DFT results

With an independent-particle absorption spectrum (r2SCAN+rVV10, shifted to HSE06's gap), we obtain for AuCsTe [#51] (gap: HSE06, wavelength: 589, thickness: 500) a calculated height of the onset of absorption above the band gap of 0.52 eV, a spread of the onset of absorption between polarisations of 0.75 eV, an absorption coefficient at 589 nm of 0.08 per μm, a limiting solar efficiency of a film 500 nm thick of 13.1 %, a refractive index at 589 nm of 2.80 and a birefringence at 589 nm of 1.066.

Calculations on TbNaS₂ [#166] (gap: HSE06, wavelength: 589, thickness: 500) with an independent-particle absorption spectrum (PBE, shifted to HSE06's gap) (remark: 4f levels left out) yield a calculated height of the onset of absorption above the band gap of 0.87 eV, a spread of the onset of absorption between polarisations of 0.01 eV, an absorption coefficient at 589 nm of 0.00 per μm, a limiting solar efficiency of a film 500 nm thick of 0.1 %, a refractive index at 589 nm of 2.42 and a birefringence at 589 nm of 0.160.

With an independent-particle absorption spectrum (r2SCAN+rVV10, shifted to HSE06's gap), we obtain for CaH₂ [#225] (gap: HSE06, wavelength: 589, thickness: 500) a calculated height of the onset of absorption above the band gap of 3.11 eV, a spread of the onset of absorption between polarisations of 0.00 eV, an absorption coefficient at 589 nm of 0.00 per μm, a limiting solar efficiency of a film 500 nm thick of 0.0 %, a refractive index at 589 nm of 1.93 and a birefringence at 589 nm of 0.000.

Calculations on SnSr₃Se₄ [#160] (gap: HSE06, wavelength: 589, thickness: 500) with an independent-particle absorption spectrum (r2SCAN+rVV10, shifted to HSE06's gap) yield a calculated height of the onset of absorption above the band gap of 0.14 eV, a refractive index at 589 nm of 3.18 and a birefringence at 589 nm of 0.068.